DFT results

When the (001) surface of Sc5TiIn6 [Immm] (6.6 Å film) is calculated with HISS, the net magnetic moment is 0.21 μB per atom. We ran HLE17 on TlCrBF₆ [P1] and found that its net magnetic moment is 0.44 μB per atom. We ran HSE06 hybrid DFT on BaVO₃ [R3̄m] and found that its net magnetic moment is 0.20 μB per atom. We ran GGA-PBEsol on a (101)-oriented surface of Co₅Si [P4/mmm] (5.0 Å thick layer) and found that its net magnetic moment is 1.16 μB per atom. We ran GGA-PBEsol on a (100)-oriented surface of U₂Pd₂In [P4/mbm] (7.5 Å thick layer) and found that its net magnetic moment is 0.06 μB per atom. When a (001)-oriented surface of MnNi₂ [I4₁/amd] (21.5 Å thick layer) is calculated with GGA-PBEsol, the net magnetic moment is 1.44 μB per atom. We ran HSE06 hybrid DFT on RuCoCu₄Au₃ [Imm2] and found that its net magnetic moment is 0.46 μB per atom. We ran r2SCAN+SOC on a (010)-oriented surface of FeN₂ (iron pernitride) [Pnnm] (4.6 Å thick layer) and found that its net magnetic moment is 0.54 μB per atom. When Ti₅NbMo₄Co₂ [I4/mmm] is calculated with r2SCAN+rVV10, the net magnetic moment is 0.06 μB per atom. We ran GGA-PBEsol on a (001) film of HfCrP (about 8 Å thick, with Nb for the outermost Hf) (remark: doubtful) and found that its net magnetic moment is 0.07 μB per atom. We ran r2SCAN meta-GGA on a (112̄0)-oriented surface of NiCu₅ [P3̄m1] (3.8 Å thick layer) and found that its net magnetic moment is 0.11 μB per atom. When MnPd₂O₆ [P3̄1m] is calculated with HSE06 hybrid DFT, the net magnetic moment is 0.33 μB per atom. We ran HSE06 hybrid DFT on LaCo₂Pt₃ [Cmmm] and found that its net magnetic moment is 0.74 μB per atom. We ran r2SCAN meta-GGA on Rh₄Ni₃Ge [I4/mmm] and found that its net magnetic moment is 0.61 μB per atom. When YVGe [P4/nmm] is calculated with HSE06 hybrid DFT, the net magnetic moment is 0.19 μB per atom. When a sheet of PVS₄ [C2/m] (2-layer-thick film) is calculated with DFT-LDA, the net magnetic moment is 0.00 μB per atom.